According to DFT-r2SCAN, a Ga atom (bonded to 4 O; to 5 O without the defect; 2.08 Å from the defect) at an O vacancy (charge +2; the missing O was bonded to 1 In and 2 Ga; nearest metals Ga at 2.1 Å, In at 2.1 Å, Ga at 2.2 Å, Ga at 2.6 Å and Ga at 3.4 Å) in amorphous In-Ga oxide (In:Ga = 1:2) (remark: not checked against measurements; a learned potential made the glass; without the cell's charged background, about 0.2 eV higher per unit of positive charge; with the core hole its sign may differ) has an initial-state Ga 1s binding-energy shift (relative to its element's mean in the defect-free film) of 0.48 eV and an initial-state Ga 1s binding-energy shift (relative to the same atom without the defect) of 0.11 eV. At the DFT-r2SCAN level, a Ga atom (bonded to 4 O; 2.75 Å from the defect) (the lower in shift of 2 such) at interstitial H (charge -1; as a hydroxyl; nearest metals Zn at 2.2 Å, Ga at 2.6 Å, Ga at 2.7 Å, Ga at 2.8 Å and Ga at 2.9 Å) in amorphous Ga-Zn oxide (Ga:Zn = 5:1) (remark: not checked against measurements; a learned potential made the glass; metals trap two of the electrons; includes a lasting rearrangement of the glass; without the cell's charged background, about 0.2 eV higher per unit of positive charge; with the core hole its sign may differ) shows an initial-state Ga 1s binding-energy shift (relative to its element's mean in the defect-free film) of -0.28 eV and an initial-state Ga 1s binding-energy shift (relative to the same atom without the defect) of -0.35 eV.